First-principles data

We ran PBEsol on ZnHg2Cd2Se5 in I-4m2 (+2% strain applied along the [001] axis) and found that its energy relative to the unstrained structure is 0.875 meV per atom and its uniaxial stress (+ tensile, − compressive) is 0.569 GPa.

We ran LDA on PdCo3 in Pmmn and found that its theoretical E_gap is 0.00 eV.

When InKP2S7 in C2 is calculated with r2SCANh, the theoretical E_gap is 3.19 eV.

We ran r2SCAN on Mo2W3N5 in Cm (under biaxial strain of -1% in the (001) plane) and found that its density of states within about 0.2 eV of the Fermi energy is 0.509 states/eV per atom, its energy relative to the unstrained structure is 4.327 meV per atom and its mean in-plane stress (negative in compression) is -6.731 GPa.

We ran r2SCAN on ScTlO2 in Ima2 and found that its directional harmonic mean hole mass ⟨1/m_h*⟩⁻¹ is 1.329 m0.

We ran HSE06 on PtTlF3 in Pm-3m and found that its mean atomic volume is 16.5 A^3/atom.

We ran MS-PBEl on A15 PtV3 in Pm-3n (under biaxial strain of -1% in the (001) plane) and found that its density of states within about 0.2 eV of the Fermi energy is 1.333 states/eV per atom.

When MnSb4Se7 in C2/m (FM configuration) is calculated with LDA, the max. atomic spin moment m_s is 4.298 μB.

When NiCu2Pt5 in R-3m is calculated with PBEsol+DMFT, the max. long-lived d moment (PM state) is 0.416 μB, the largest instantaneous d-shell moment m_inst is 1.065 μB and the mass enhancement m*/m is 1.304.

When B19 PdTi in Pmma (+0.5% strain applied along the [001] axis) is calculated with PBEsol, the density of states within about 0.2 eV of the Fermi energy is 1.163 states/eV per atom, the mean Fermi speed is 2.979 10⁵ m/s, the energy relative to the unstrained structure is 0.154 meV per atom and the uniaxial stress (+ tensile, − compressive) is 0.921 GPa.

When Sn4Ni3Pt2 in P3m1 is calculated with r2SCAN, the bulk modulus B is 140 GPa.

We ran LDA on Bi2ZnO6 in C2 (remark: doubtful: it includes the strain energy of another functional's geometry) and found that its E_form is -1.03 eV per atom.